Cs2SnO3 (Cmcm)
functional: r²SCAN
G: 19 GPa
Young's modulus (Y): 49 GPa

WMoN4H4 (P-6m2)
functional: r2SCAN+rVV10
mean atomic volume: 8.0 Å³ per atom

MgGeTa2Mo2O12 (Cmmm)
functional: r2SCAN+rVV10
E_form: -2.55 eV per atom

OsSiTe (Pmn21)
functional: DD-r2SCANH with spin-orbit coupling
lowest direct band-to-band transition energy minus band gap in DD-r2SCANH: 0.31 eV

Be3N4Te (I-42m)
functional: r²SCAN
mean atomic volume: 9.1 Å³ per atom

Mo2OsSr2TlO12 (C2/c)
functional: r²SCAN
area-weighted mean surface energy from the Wulff construction: 0.24 J/m²
area fraction of the dominant facet family in the Wulff shape: 62 %
degree of flatness of the equilibrium particle shape: 3.64
elongation of the equilibrium morphology: 1.03
Wulff shape sphericity Ψ: 0.71
formation energy of a 5 nm nanoparticle: -2.135 eV per atom

Ag3CrGe12Te16 (R3m)
functional: r²SCAN
mean atomic volume: 26.9 Å³ per atom

cubic MnSrO3, ion: H, by: interstitial, directions: 3
functional: a search for hops corrected in HSE06 (with a learned potential, which alone relaxed some or all structures)
Em (H_i, 3D, HSE06): 0.25 eV